{"formula": "ordered RhGa0.25Al0.75", "sg": "P4/mmm", "case": "gold substituting for rhodium, 1/16 substitution", "xc": "vdW-DF-C09", "near-Fermi-level density of states (DOS, window half-width ≈ 0.4 eV) [states/eV per atom]": 0.452}